Crystal & System & Theory & Remark & Result \\
\hline
SiGe (F-43m) with P on 3.12% of the Si sites (7.3×10²⁰ cm⁻³) & ordered alloy, periodic array of neutral dopants, at the undoped r2SCAN lattice, no spin-orbit coupling & TASK on r2SCAN geometries & not checked against measurements & Fermi level relative to the conduction band minimum 0.216 eV \\
P63mc phase of ZnO incorporating 2.6×10²¹ F atoms per cm³ in place of 6.25% of its O atoms & periodically doped with neutral impurities, r2SCAN cell parameters from before doping, excluding SOC & DFT (r2SCAN) & not checked against measurements & Fermi level relative to the conduction band minimum of the undoped host at the same electron concentration with a jellium background 1.785 eV \\
3C polytype of SiC (F-43m) with bismuth substituting for 6.25% of the silicon at a dopant density of 3.0×10²¹ cm⁻³ & periodically doped with neutral impurities, r2SCAN cell parameters from before doping, excluding SOC & TASK on r2SCAN geometries & not checked against measurements & Fermi level relative to the conduction band minimum 0.970 eV \\
In2O3 (Ia-3) with Zr on 3.12% of the In sites (9.5×10²⁰ cm⁻³) & periodic array of neutral dopants, site beside 6 O, at the undoped r2SCAN lattice, site symmetry 2, no spin-orbit coupling & DFT (r2SCAN) & not checked against measurements; another form is close in energy, and other methods may prefer it & Fermi energy measured from the bottom of the conduction band for rigid filling of the undoped host bands with as many electrons 1.207 eV; D(E$_{F}$) for rigid bands of the pure host at matched electron density 1.6e+21 per eV per cm³ \\